Co3Ir (Pm-3m)
functional: r²SCAN+rVV10
remark: doubtful: it includes the strain energy of another functional's geometry
energy of mixing from Ir and Co in the Fm-3m structure: 54.75 meV/atom